Calculated properties

| compound | symmetry | case | theory | remark | platinum Bader net charge at a total defect charge of -1 [e] |
|---|---|---|---|---|---|
| InAlP2 | P-4m2 | Pt on In's site | DFT-r2SCAN | this charge state isn't settled | -0.28 |